When zinc-blende BeTe (-2.25% strain applied along the [110] axis) is calculated with GFN1-xTB (tight binding), the energy relative to the unstrained cell is 5.265 meV/atom and the uniaxial stress, positive in tension is -3.540 GPa. When ordered CdSe0.25S0.5Te0.25 (No. 6) is calculated with PBEsol, the volume is 28 Å³/atom. When W2CoCu (No. 25) is calculated with PBEsol (remark: without LO-TO splitting), the top optical phonon is 254 cm-1. When CuAl2-type Ta2Ni ((100)-plane biaxial strain: +1%) is calculated with r²SCAN, the density of states within about 0.2 eV of the Fermi level is 0.872 states/eV per atom, the energy relative to the unstrained cell is 3.498 meV/atom and the mean in-plane stress, positive in tension is 3.571 GPa. When InSeO3F (No. 11) is calculated with r2SCAN+rVV10, the mean electron mass is 0.60 m_e. We ran PET-MAD-S 1.6 (machine-learned potential) on Sr3SSe2 (No. 164) and found that its elastic constant C44 is 38.34 GPa, its Poisson's ratio (Hill average) is 0.227, its longitudinal speed of sound in a polycrystal is 4.601 km/s, its transverse speed of sound in a polycrystal is 2.735 km/s and its elastic Debye temperature is 291.1 K. When ScAlPAs (P3m1) is calculated with PBEsol, the volume is 24 Å³/atom. When Ca3Mg2Cu2As4 (No. 164) is calculated with PBEsol, the bulk modulus is 62 GPa.